When lead monoselenide (PbSe) (I41/a) is calculated with PBE, the formation energy is -0.5 eV per atom. In the lab, PbSe (Fm-3m) shows a formation enthalpy of -99.997 kJ/mol.
We ran r2SCAN on cupric chromate (CuCrO4) (P6422) and found that its highest magnetic moment on any atom is 0.62 μ_B, its μ_0M_s is 0.00 T and its magnetic energy difference ΔE = E_other − EFM (lowest-energy other order) is -32 meV per magnetic atom.
We ran PBE on CaCo2B2 (I4/mmm) and found that its magnetic moment is 0.0 μ_B/atom.
We ran r2SCAN on IrNa2O6Ti (P21/c) and found that its formation energy is -1.9 eV per atom.
When GaMnNb (P-62m) is calculated with r2SCAN, the calculated band-gap energy is 0.0 eV.
When CoPd2Be2 (I4/mmm) is calculated with r2SCAN, the highest magnetic moment on any atom is 0.67 μ_B, the μ_0M_s is 0.14 T, the magnitude of the spin polarisation of the Fermi-level density of states is 22 % and the magnetic energy difference ΔE = E_other − EFM (lowest-energy other order) is 2 meV per magnetic atom.
When lithium tetrahydridoborate (LiBH4) (Cc) is calculated with PBE, the magnetic moment is 0.0 μ_B/atom.
When Ba2C2S (P4/nmm) (start: HSE06) is calculated with derived from G₀W₀@HSE06, the band gap increase from HSE06 to G0W0 is 1.12 eV.
We ran HSE06 on BeF6KMn (C2/c) and found that its highest magnetic moment on any atom is 3.20 μ_B, its μ_0M_s is 0.00 T and its magnetic energy difference ΔE = E_other − EFM (lowest-energy other order) is 0.0 meV per magnetic atom.
When SrZn2 (Cmcm) (spin-unpolarized) is calculated with r2SCAN, the crystal density is 4.54 g/cm3, the cohesive energy is 1.60 eV per atom and the total density of states (TDOS) at EF is 0.58 per eV per atom.
When Cd2CrO6V (P21/c) is calculated with r2SCAN, the crystal density is 6.71 g/cm3, the energy above the convex hull of competing phases is 88 meV per atom and the cohesive energy is 4.71 eV per atom.
When LiRhPdAs (P4/nmm) is calculated with r2SCAN, the crystal density is 8.92 g/cm3, the energy above the convex hull of competing phases is 60 meV per atom, the cohesive energy is 4.04 eV per atom and the total density of states (TDOS) at EF is 0.25 per eV per atom.
We ran PBE on CoPrSi3 (I4mm) and found that its crystal density is 5.67 g/cm3, its energy above the convex hull of competing phases is -26 meV per atom and its total density of states (TDOS) at EF is 0.39 per eV per atom.
When Tl2CuF4 (Cmce) is calculated with r2SCAN+rVV10, the atomic volume is 16 Å³ per atom.
When NbNiTe2 (Pmna) is calculated with r2SCAN+rVV10, the formation energy is -0.5 eV per atom.
When GdPt8 (R-3m) is calculated with PBE, the magnetic moment is 0.8 μ_B/atom.
When NiPt2Si (Fmmm) is calculated with r2SCAN, the incompressibility is 225 GPa.
When B2Cu2S3 (C2/m) is calculated with r2SCAN, the crystal density is 3.83 g/cm3 and the cohesive energy is 4.48 eV per atom.
We ran r2SCAN on Cu4S5Sc2 (Cmc21) and found that its atomic volume is 17 Å³ per atom.
We ran HSE06 on BaCs2O7P2 (R-3m) and found that its calculated minimum direct band gap is 6.21 eV, its crystal density is 4.00 g/cm3 and its energy above the convex hull of competing phases is 24 meV per atom.
We ran r2SCAN+rVV10 on Ho4ScO5Br5 (P4/ncc) and found that its crystal density is 6.25 g/cm3 and its energy above the convex hull of competing phases is 22 meV per atom.
When Li3Mo3O8 (R3m) (double counting: following, kelvin: 600) is calculated with PBEsol+DMFT at 600 K, the spectral weight on magnetic ions normalised to the total at the poorer edge of the DMFT energy gap, assigned 0 if there is no gap or a broad band sets it is 0.0 %.
When RbSi2BO6 (Cc) is calculated with PBE, the atomic volume is 13 Å³ per atom.
When AlS6Si2Tl (I4/mcm) is calculated with r2SCAN+rVV10, from the elastic constants, the polycrystalline longitudinal sound velocity is 3.55 km/s, the polycrystalline shear wave velocity vs is 2.03 km/s and the ΘD (elastic) is 209 K.